Simulation summary

[r²SCAN] monoclinic RbCaH6N3 [No. 15], V_H× (site 2 of 3), cell size N_atoms = 44 (remark: doubtful): computed widest gap near the Fermi level = 1.393 eV
[HSE] rhombohedral La4Cu4S7O [No. 160]: median energy of the optical transitions = 6.049 eV
[HSE] rhombohedral Mg2YCu2Ge2 [No. 166], (11-20) surface, thickness t = 10.5 Å (remark: doubtful): work function = 3.99 eV
[GGA-PBEsol] cubic Li2CaGe [No. 225], Li_i×, relative to the pure elements, supercell of 64 atoms: defect formation energy = 2.52 eV
[MACE-MPA-0 (machine-learned potential)] triclinic TiSn3S5Se3 [No. 1], V_Se× (site 2 of 3), relative to the pure elements, supercell of 24 atoms (remark: doubtful: it includes the strain energy of another functional's geometry): defect formation energy = 1.09 eV
[r2SCAN+D3(BJ)-ATM] orthorhombic Ag2CuAl4 [No. 44], (010) surface, thickness t = 9.6 Å (remark: doubtful: the cell's symmetry or starting geometry may have kept it from a lower structure): work function = 4.39 eV
[r2SCAN+SOC] monoclinic TlHfS2F [No. 11], (010) surface, thickness t = 5.5 Å: ionization potential = 5.68 eV
[HISS] orthorhombic Cd4HgS4Se [No. 44]: computed band gap = 1.78 eV